Simulation summary

Compound & Space group & System & experimental value & Method & Remark & Result \\
\hline
cubic In$_{8}$As$_{7}$P & F$\bar{4}$3m & interstitial P & - & HSE06 & - & transition level above valence band (+1/0) 0.40 eV; transition level below conduction band (+1/0) 0.13 eV \\
orthorhombic Ca$_{2}$Cu$_{5}$Al$_{5}$ & Pmmm & (010) face, outermost layer half a plane of Al, subsurface CaCu$_{2}$Al & - & r2SCAN & - & work function 4.0 eV \\
monoclinic AsTeS$_{3}$ & P2$_{1}$/c & (021) face, outermost layer S, subsurface S and As$_{2}$S, from the bulk band edges & - & r2SCAN+rVV10 & - & electron affinity 5.0 eV \\
Heusler Co$_{2}$NbAl & - & (100) face, outermost layer 2 Co, subsurface NbAl and, on the other side, outermost layer NbAl, subsurface 2 Co & - & r2SCAN & - & mean surface energy 3.01 J/m²; mean tensile surface stress averaged over directions 3.2 N/m \\
PbSnTe2 & R-3m & (10-11) surface, ending in half a plane of Pb over Te & - & r2SCAN+rVV10 & - & outer atoms move out from slab middle (Pb) -0.34 Å \\
Y2NiAlO6 & P21/c & (001) surface, ending in half a plane of O over NiAl and, on the other side, ending in half a plane of O over Y2O2 & - & r2SCAN+U & - & mean surface energy 1.66 J/m²; mean tensile surface stress averaged over directions 1.3 N/m \\
MgHgZn2Se4 & I-42m & Li on Hg's site, in the growth that favours it most & - & r2SCAN+rVV10 with HSE06 band edges & further charges may be stable & formation energy with Fermi level in mid gap 0.15 eV \\
cubic GaAl$_{3}$P$_{4}$ & P$\bar{4}$3m & Al vacancy, under the most favorable growth conditions for the defect & - & r2SCAN with HSE06 band edges & further charges may be stable & formation energy with Fermi level at valence band top (charge -3) 7.99 eV \\
rhombohedral Sr$_{2}$LaMg$_{9}$ & R$\bar{3}$m & (01$\bar{1}$2) face, outermost layer 3 Mg, subsurface Sr & - & r2SCAN & - & surface energy 0.7 J/m2 \\
orthorhombic perovskite strontium tin oxide & Pnma & - & - & r2SCAN & - & nearest neighbours (Sn–O) 2.06 Å; nearest neighbours (Sr–O) 2.52 Å \\
monoclinic hafnium(IV) oxide & P2$_{1}$/c & pair made of a N dopant on an O site and a Ba dopant on a Hf site & - & r2SCAN & - & binding energy (positive if they attract) (Ba_Hf(-2) + N_O(+1) → Ba_Hf–N_O(-1)) 2.16 eV; binding energy (positive if they attract) (Ba_Hf(-2) + N_O(-1) → Ba_Hf–N_O(-3)) -0.84 eV \\
spinel Y$_{2}$MgS$_{4}$ & - & Y vacancy, under the most favorable growth conditions for the defect & - & r2SCAN with HSE06 band edges & further charges may be stable & formation energy with Fermi level at valence band top (charge -3) 7.84 eV \\
hexagonal baria (BaO) & P6$_{3}$/mmc & (11$\bar{2}$0) face, outermost layer BaO, subsurface BaO, from the bulk band edges & BaO (Fm-3m): ionisation energy = 5 eV (photoemission threshold) & HSE06 & - & ionization potential 3.4 eV \\
shandite-type Ni$_{3}$In$_{2}$S$_{2}$ & - & (01$\bar{1}$2) face, outermost layer NiIn$_{2}$, subsurface S and, on the other side, outermost layer S, subsurface 2 Ni & - & r2SCAN & - & mean surface energy 0.89 J/m²; mean tensile surface stress averaged over directions 0.9 N/m \\
Cs2Ba3Cu2Sb2S10 & C2/m & As on S's site, site 8j at 0.06 0.14 0.74 & - & HSE06 & - & transition level above valence band (+1/0) 0.49 eV; transition level below conduction band (+1/0) 1.93 eV; transition level above valence band (0/-1) 1.23 eV; transition level below conduction band (0/-1) 1.18 eV \\
zincblende indium monoarsenide & F$\bar{4}$3m & Br dopant on an As site, under the most favorable growth conditions for the defect & - & r2SCAN+rVV10 with HSE06 band edges & - & formation energy with Fermi level at valence band top (charge +2) -0.01 eV; formation energy with Fermi level at valence band top (charge +1) 0.41 eV; formation energy with Fermi level at valence band top (charge 0) 0.83 eV \\
monoclinic Mg$_{2}$Mn(PO$_{4}$)$_{2}$ & P2$_{1}$/c & (13$\bar{1}$) face, outermost layer O, subsurface O, O and O, from the bulk band edges & - & r2SCAN+U & - & electron affinity 2.3 eV \\
orthorhombic AgHg$_{2}$BS$_{4}$ & Pmn2$_{1}$ & antisite S on the B sublattice & - & HSE06 & further charges may be stable & transition level above valence band (+3/+1) 0.64 eV; transition level below conduction band (+3/+1) 1.01 eV; transition level above valence band (+1/0) 1.05 eV; transition level below conduction band (+1/0) 0.59 eV; transition level above valence band (0/-1) 1.06 eV; transition level below conduction band (0/-1) 0.58 eV \\
orthorhombic Dy$_{2}$RuB$_{6}$ & Pbam & (010) face, outermost layer B, subsurface DyB, Dy and RuB & - & r2SCAN & - & work function 3.7 eV \\
Sr2Ni(SeO3)3 & P-1 & (1-10) surface, ending in O over SeO, from the bulk band edges & - & HSE06 & - & ionization potential 6.8 eV \\
orthorhombic LiMg$_{2}$InSe$_{4}$ & Pmn2$_{1}$ & hole trapped by its own lattice distortion & - & r2SCAN+rVV10 & - & trapping energy 0.08 eV; level above valence band 0.78 eV; distortion energy 0.70 eV \\
GaVSe3 & P21/m & - & - & r2SCAN+rVV10 & - & exfoliation energy 17.0 meV/Å²; exfoliation energy 40 meV/atom; exfoliation energy from a better stacking 17.3 meV/Å²; layer ionisation energy 5.70 eV \\
K2RuCl6 & C2/m, monoclinic & (001) slab, KCl2-terminated, with Cl beneath & - & r2SCAN+rVV10 & - & tensile surface stress averaged over directions 0.1 N/m \\
monoclinic Sm$_{2}$CoScO$_{6}$ & P2$_{1}$/c & - & - & r2SCAN & 4f levels left out & energy above hull 9 meV/atom; density 7.21 g/cm³ \\
tetragonal CdZnSe$_{2}$ & I$\bar{4}$2d & neutral Zn vacancy, Zn-rich limit & - & r2SCAN+rVV10 & - & formation energy 3.8 eV \\
Fe2VAl & Fm-3m & (110) surface, ending in Fe2VAl over Fe2VAl & - & r2SCAN & - & work function 4.8 eV \\
chalcopyrite cadmium germanium diarsenide & - & interstitial Ge, under the most favorable growth conditions for the defect & - & r2SCAN+rVV10 with HSE06 band edges & further charges may be stable & formation energy with Fermi level in mid gap 2.54 eV \\
Sc3C & R-3m & (01-12) surface, ending in Sc over ScC & - & r2SCAN & - & surface energy 1.5 J/m2 \\
tetragonal Cu$_{2}$InAlTe$_{4}$ & I$\bar{4}$ & H in an interstitial position & - & r2SCAN+rVV10 with HSE06 band edges & - & transition level above valence band (+1/-1) 0.51 eV; transition level below conduction band (+1/-1) 1.04 eV \\
La4Ni3O10 & I4/mmm & (103) surface, ending in O over NiO & - & r2SCAN & - & work function 4.8 eV \\
rhombohedral Ba$_{3}$Al$_{3}$As$_{5}$ & R$\bar{3}$c & Se dopant on an As site, 18e site at (0.63, 0, 0.25), most favorable growth conditions for the defect & - & r2SCAN+rVV10 with HSE06 band edges & - & formation energy with Fermi level at valence band top (charge +1) -0.26 eV; formation energy with Fermi level at valence band top (charge 0) 1.59 eV; formation energy with Fermi level at valence band top (charge -1) 3.45 eV \\
orthorhombic YCuO$_{3}$ & Pnma & (100) face, outermost layer 2 O, subsurface Y, from the bulk band edges & - & HSE06 & - & electron affinity 5.3 eV \\